## Au4Al3 [I4/mmm], C_i⁰, 35-atom simulation cell, with respect to the elemental phases
DFT-PBEsol results
formation enthalpy: 2.37 eV